Computed values

With r²SCAN with hybrid band edges, we obtain for the HfSiO4–4H-SiC interface (remark: a learned potential made the glass) a hole injection barrier of 2.862 eV.
Calculations on orthorhombic VB (010) on a trigonal CaMg2Sb2 (10-11) substrate with r²SCAN+rVV10 yield a shortest distance across the interface of 2.50 Å and an interface dipole (ID) of 1.00 eV.